HSE run on NaMg2TlBi2 in P4mm finished: computed band gap Eg = 0.5 eV
GGA-PBE run on hexagonal sodium chromium oxide (NaCrO2) in P6_3mc, No. 186 finished: magnetic moment = 0.0 Bohr magnetons per atom